{"compound": "(1 0 2)-oriented Be2CuBS4 surface", "space_group": "I-4, no. 82", "method": "r2SCAN+rVV10", "surface energy [J/m2]": 0.70}